Calculated properties

MoF₆-then-Si₂H₆ thermal ALD of MoSi₂ on Mo/Si-terminated tetragonal MoSi₂ (110), doses: 10 Pa for 2 s then 100 Pa for 10 s, with 5 s purges | a mean-field microkinetic model on optB88-vdW//rev-vdW-DF2 (worse than guessing on published processes) (remark: this model missed its lab check; some by-products' volatility is assumed; saturation is unsure, as dense layers rebuild the surface; self-limited growth; the amount may depend on the film's assumed reach) | net areal density of Mo atoms added per cycle at 400 °C: 9.3 atoms/nm² | net areal density of Si atoms added per cycle at 400 °C: 19 atoms/nm²
thermal ALD of Mo on Mo(111) using Mo(CO)₆ and H₂O, doses: 10 Pa for 2 s then 100 Pa for 10 s, with 5 s purges | a mean-field microkinetic model on RPBE//rev-vdW-DF2 (worse than guessing on published processes) (remark: this model missed its lab check; the model has no sink for the precursor's carbon, so any that stays limits growth; saturation is unsure, as dense layers rebuild the surface; unlimited, CVD-like growth from an endless supply of gas, with solid Mo2C favoured) | net areal density of Mo atoms added per cycle at 300 °C: 5100 atoms/nm² | net areal density of Mo atoms added per cycle at 400 °C: 8400 atoms/nm²